DFT results

Si(111) terminated with 1/3 ML each of CN, F and I at −1% strain by PBEsol => grafting energy E_graft -0.508 eV per site